Computed values

Within r2SCAN+SOC, NiAu2Zn3 in P4/mmm is found to have a V/N of 14.2 Å3/atom.
K2CdF6 in Fm-3m was studied in hybrid DFT (HSE06), where its E_f equals -1.77 eV/atom.
Within PBEsol+D3(BJ), ordered Sr0.25Ca0.75O in Pm-3m (+2% equibiaxial strain in (001)) is found to have a strain-induced change in total energy of 8.698 meV per atom and an average in-plane normal stress (+ tensile, − compressive) of 4.699 GPa.
Ni4Mn3Cu in Fmm2 was studied in DFT (r2SCAN), where its density equals 7.992 g/cm³, its mean NN distance equals 2.471 Å, its unit cell dimension a equals 5.227 Å, its lattice parameter b equals 7.257 Å, its c equals 10.15 Å and its average distance d_avg from Cu to the 12 nearest atoms equals 2.576 Å.
Within DFT (r2SCAN), Rb2Cd2SnTe4 in C2/m is found to have a theoretical band gap of 1.15 eV.
Within DFT (PBEsol), AuPd2In3 in P4/mmm is found to have an E_f of -0.39 eV/atom.
Within DFT (PBEsol), Sr2CuAuO4 in P4/mmm is found to have a bulk modulus B0 of 88 GPa.
Within DFT (r2SCAN), MgHg2Te3 in Cmc21 is found to have a frequency of the lowest Γ-point optical mode (negative values denote imaginary frequencies) of 19.26 cm^-1, an average lattice thermal conductivity at 300 K of 0.592 W m-1 K-1 and a direction-averaged lattice contribution to the thermal conductivity at 300 K with every element isotopically pure of 0.594 W m-1 K-1.
Ba2Al4Si3As in P-4m2 was studied in DFT (PBEsol) (remark: without LO-TO splitting), where its maximum zone-center phonon frequency (no LO-TO splitting) equals 336 cm^-1.
Within DFT (r2SCAN), Ir5Co3 in P4/mmm is found to have a DOS near EF (about ±0.2 eV) of 1.094 states/eV per atom, a near-EF spin polarization of -7.57 % and a maximum spin magnetic moment on a single atom of 1.915 μ_B.
MgTiIrIn in F-43m was studied in DFT (LDA), where its V/N equals 15.9 Å3/atom.
ordered ZnS0.75Te0.25 in Cm was studied in DFT (LDA) (remark: doubtful: it includes the strain energy of another functional's geometry), where its E_f equals -0.70 eV/atom.
Lu2Co2Al in Immm was studied in hybrid DFT (HSE06), where its theoretical band gap equals 0.00 eV.
BrF5 in Cmc21 (pressure: 4.5 GPa) was studied in rVV10 (remark: without LO-TO splitting), where its maximum zone-center phonon frequency (no LO-TO splitting) equals 637 cm^-1.
Within DFT (PBEsol), ordered Hf0.5Ti2.5Fe2Ni in I4/mmm is found to have an E_f of -0.39 eV/atom.
Within DFT (LDA), GaAl6As7 in I-4m2 (remark: doubtful) is found to have an electron band mass of 0.29 m_e.
Within DFT (PBEsol), Y2Co2RhSi in C2/m (remark: without LO-TO splitting) is found to have a maximum zone-center phonon frequency (no LO-TO splitting) of 343 cm^-1.
Hg2SeTe in R3m was studied in SG4 (remark: without LO-TO splitting), where its maximum zone-center phonon frequency (no LO-TO splitting) equals 167 cm^-1.
8H-ZnS in P63mc (+1.6% equibiaxial strain in (11-20)) was studied in DFT (r2SCAN), where its frequency of the lowest Γ-point optical mode (negative values denote imaginary frequencies) equals 33.71 cm^-1, its one-third of the trace of the high-frequency dielectric tensor equals 5.426 and its static refractive index n(0) averaged over directions equals 2.329. When unstrained ZnS (phase not stated) is measured, the electronic permittivity is 5.14 (298 K). When unstrained ZnS (zincblende, F-43m) is measured, the refractive index is 2.4 (300 K).
ordered PtSe1.5Te0.5 in P3m1 (-1% strain applied along the [1-100] axis) was studied in HISS, where its DOS near EF (about ±0.2 eV) equals 0.114 states/eV per atom.
MgPbP2 in I-42d was studied in DFT (PBEsol) (remark: without LO-TO splitting), where its maximum zone-center phonon frequency (no LO-TO splitting) equals 355 cm^-1.
PbTe3 in P4/mmm (in the unit cell of SnTe3) was studied in DFT (r2SCAN), where its frequency of the lowest Γ-point optical mode (negative values denote imaginary frequencies) equals 34.56 cm^-1.
CdHgSe2 in Cm was studied in Stillinger-Weber (force field), where its maximum zone-centre phonon frequency ω_max of the modelled cell equals 245.9 cm^-1 and its formation energy referenced to the P63mc phases of CdSe and HgSe equals 0.107 meV per atom.
Within Stillinger-Weber (force field), Zn3CdSSe2Te in Pm is found to have a V/N of 24.7 Å3/atom.